DFT results

According to r2SCAN+rVV10, against HSE06's band edges, phosphorus in an interstitial position (P_i) in rhombohedral AlS (space group R3m, rhombohedral) has a donor level below the CBM of 0.94 eV, an acceptor energy level EA measured from the top of the valence band of 1.39 eV and a depth of the deepest CTL from the closest band edge of 0.94 eV. At the r2SCAN+rVV10, against HSE06's band edges level, chlorine in an interstitial position (Cl_i) in rhombohedral As2Te2S (space group R-3m, rhombohedral) (remark: relaxed again to a volume 8% larger than its try's) shows a donor level below the CBM of 0.39 eV, an acceptor energy level EA measured from the top of the valence band of 0.62 eV and a depth of the deepest CTL from the closest band edge of 0.39 eV. At the r2SCAN, against HSE06's band edges level, aluminum-site palladium (Pd_Al) in w-AlN shows a donor level below the CBM of 4.15 eV, an acceptor energy level EA measured from the top of the valence band of 2.80 eV and a depth of the deepest CTL from the closest band edge of 2.80 eV. At the r2SCAN, against HSE06's band edges level, silicon-site bismuth (Bi_Si) in Zn2SiO4 phase IV shows a donor level below the CBM of 2.65 eV, an acceptor energy level EA measured from the top of the valence band of 2.70 eV and a depth of the deepest CTL from the closest band edge of 2.00 eV. According to r2SCAN, against HSE06's band edges, germanium-site cobalt (Co_Ge) in monoclinic Cu2CdGeTeS3 (space group Cm, monoclinic) has a donor level below the CBM of 0.78 eV, an acceptor energy level EA measured from the top of the valence band of 0.43 eV and a depth of the deepest CTL from the closest band edge of 0.43 eV. According to r2SCAN+rVV10, against HSE06's band edges, phosphorus in an interstitial position (P_i) in wurtzite InSb (space group P63mc, hexagonal) has a donor level below the CBM of 0.09 eV and a depth of the deepest CTL from the closest band edge of 0.09 eV. At the r2SCAN, against HSE06's band edges level, silicon-site iron (Fe_Si) in 8H-SiC shows a donor level below the CBM of 1.71 eV, an acceptor energy level EA measured from the top of the valence band of 1.50 eV and a depth of the deepest CTL from the closest band edge of 1.15 eV. According to r2SCAN, against HSE06's band edges, phosphorus-site gallium (Ga_P) in beta-CdP2 (space group P43212, tetragonal) has a donor level below the CBM of 1.68 eV, an acceptor energy level EA measured from the top of the valence band of 1.21 eV, a depth of the deepest CTL from the closest band edge of 0.93 eV, a defect-related photoluminescence (PL) peak energy of 1.03 eV and a classical carrier capture barrier ΔEb of 1.46 eV. According to a hydrogen-like model (on r2SCAN's band mass), interstitial H in GaAlSbAs (space group R3m) (remark: a hydrogen-like estimate) has a donor level below the CBM of 0.01 eV and a depth of the deepest CTL from the closest band edge of 0.01 eV. At the a hydrogen-like model (on r2SCAN+rVV10's band mass) level, interstitial Li in Mg3Te2Se (space group Cc) (remark: a hydrogen-like estimate) shows a donor level below the CBM of 0.06 eV and a depth of the deepest CTL from the closest band edge of 0.06 eV. According to r2SCAN, against HSE06's band edges, barium-site potassium (K_Ba) in trigonal BaBi2O6 (space group P-31m, trigonal) has a donor level below the CBM of 1.99 eV, an acceptor energy level EA measured from the top of the valence band of 0.96 eV and a depth of the deepest CTL from the closest band edge of 0.96 eV. According to r2SCAN, against HSE06's band edges, platinum-site vanadium in cubic PtN2 (space group Pa-3, cubic) has a donor level below the CBM of 2.38 eV, an acceptor energy level EA measured from the top of the valence band of 0.60 eV and a depth of the deepest CTL from the closest band edge of 0.66 eV. According to r2SCAN+rVV10, against HSE06's band edges, As on S's site in cinnabar (HgS) (space group P3221) has a donor level below the CBM of 1.74 eV, an acceptor energy level EA measured from the top of the valence band of 0.96 eV and a depth of the deepest CTL from the closest band edge of 0.96 eV. According to r2SCAN+rVV10, against HSE06's band edges, C on Se's site in HgZn3Se4 (space group Pmn21) has a donor level below the CBM of 1.40 eV, an acceptor energy level EA measured from the top of the valence band of 0.29 eV and a depth of the deepest CTL from the closest band edge of 0.64 eV. According to r2SCAN, against HSE06's band edges, zinc in an interstitial position (Zn_i) in β-Si3N4 has a donor level below the CBM of 2.73 eV, an acceptor energy level EA measured from the top of the valence band of 5.49 eV and a depth of the deepest CTL from the closest band edge of 2.73 eV. At the r2SCAN+rVV10, against HSE06's band edges level, selenium-site tin (Sn_Se) in monoclinic HgZn2Se3 (space group Cc, monoclinic) shows a donor level below the CBM of 0.19 eV, an acceptor energy level EA measured from the top of the valence band of 1.25 eV and a depth of the deepest CTL from the closest band edge of 0.19 eV. At the r2SCAN, against HSE06's band edges level, copper in an interstitial position (Cu_i) in sillenite-type Bi12GeO20 shows a donor level below the CBM of 0.75 eV, an acceptor energy level EA measured from the top of the valence band of 2.88 eV and a depth of the deepest CTL from the closest band edge of 1.32 eV. At the r2SCAN, against HSE06's band edges level, sodium in an interstitial position (Na_i) in monoclinic Pb3TiO5 (space group P21, monoclinic) shows a donor level below the CBM of 0.90 eV and a depth of the deepest CTL from the closest band edge of 0.90 eV. According to r2SCAN, against HSE06's band edges, nitrogen in an interstitial position (N_i) in monoclinic Zn3Mo2O9 (space group P21/m, monoclinic) has a donor level below the CBM of 3.51 eV, an acceptor energy level EA measured from the top of the valence band of 2.95 eV and a depth of the deepest CTL from the closest band edge of 1.54 eV. At the a hydrogen-like model (on r2SCAN's band mass) level, copper in an interstitial position (Cu_i) in rock-salt BaO (space group Fm-3m, cubic) (remark: a hydrogen-like estimate) shows a donor level below the CBM of 0.00 eV. At the r2SCAN+rVV10, against HSE06's band edges level, silver in an interstitial position (Ag_i) in triclinic Sb8Se3S9 (space group P-1, triclinic) shows a donor level below the CBM of 0.43 eV, an acceptor energy level EA measured from the top of the valence band of 1.25 eV and a depth of the deepest CTL from the closest band edge of 0.43 eV. According to r2SCAN, against HSE06's band edges, chlorine in an interstitial position (Cl_i) in triclinic CuGe12Si16P3 (space group P1, triclinic) has a donor level below the CBM of 0.10 eV, an acceptor energy level EA measured from the top of the valence band of 0.54 eV and a depth of the deepest CTL from the closest band edge of 0.10 eV. At the r2SCAN, against HSE06's band edges level, sodium-site zirconium (Zr_Na) in tetragonal NaB3 (space group P4/mbm, tetragonal) shows a donor level below the CBM of 0.22 eV and a depth of the deepest CTL from the closest band edge of 0.51 eV. According to r2SCAN+rVV10, against HSE06's band edges, interstitial Cd in WSe2 (space group P63/mmc) (remark: relaxed again to a volume 9% larger than its try's) has a donor level below the CBM of 0.56 eV and a depth of the deepest CTL from the closest band edge of 0.63 eV. According to r2SCAN, against HSE06's band edges, nitrogen-site tellurium (Te_N) in pyrite-type SiN2 has a donor level below the CBM of 2.86 eV, an acceptor energy level EA measured from the top of the valence band of 3.87 eV and a depth of the deepest CTL from the closest band edge of 2.86 eV. According to r2SCAN, against HSE06's band edges, tin-site antimony (Sb_Sn) in monoclinic BeSnAsP (space group Cc, monoclinic) has a donor level below the CBM of 0.23 eV, a depth of the deepest CTL from the closest band edge of 0.23 eV, a defect-related photoluminescence (PL) peak energy of 1.08 eV and a classical carrier capture barrier ΔEb of 3.21 eV. According to r2SCAN+rVV10, against HSE06's band edges, nitrogen in an interstitial position (N_i) in orthorhombic CdSnAsP (space group I212121, orthorhombic) has a donor level below the CBM of 0.45 eV and a depth of the deepest CTL from the closest band edge of 0.30 eV. At the r2SCAN, against HSE06's band edges level, vanadium-site tungsten (W_V) in monoclinic LaV3O9 (space group P21/m, monoclinic) shows a donor level below the CBM of 0.87 eV, a depth of the deepest CTL from the closest band edge of 0.87 eV, a defect-related photoluminescence (PL) peak energy of 2.56 eV and a classical carrier capture barrier ΔEb of 2.11 eV. According to a hydrogen-like model (on r2SCAN+rVV10's band mass), In on Zn's site in CdZn2Se3 (space group Cc) (remark: a hydrogen-like estimate) has a donor level below the CBM of 0.02 eV and a depth of the deepest CTL from the closest band edge of 0.02 eV. According to r2SCAN, against HSE06's band edges, sulfur in an interstitial position (S_i) in low clinoenstatite MgSiO3 has a donor level below the CBM of 4.28 eV and a depth of the deepest CTL from the closest band edge of 2.59 eV. According to r2SCAN, against HSE06's band edges, Co on Sn's site in TiSn7O16 (space group Immm) has a donor level below the CBM of 2.63 eV, an acceptor energy level EA measured from the top of the valence band of 1.92 eV and a depth of the deepest CTL from the closest band edge of 1.47 eV. At the r2SCAN, against HSE06's band edges level, interstitial Na in FeSi-type RuSi (space group P213) shows a donor level below the CBM of 0.12 eV and a depth of the deepest CTL from the closest band edge of 0.12 eV.